DFT results

compound  space group  functional  remark  E_mix (ref. IrNi6Ag and IrPt6Ag, both P4/mmm) [meV atom⁻¹]
IrNi5PtAg  I212121, orthorhombic  r2SCAN  doubtful  -18.38